Formula, Space group, Functional, Average Bader charge of C [e], Average Bader charge of H [e], Average Bader charge of O [e], Average Bader charge of N [e]
C12H17NO4, P-1, r²SCAN+rVV10, 0.27, 0.17, -1.21, -1.29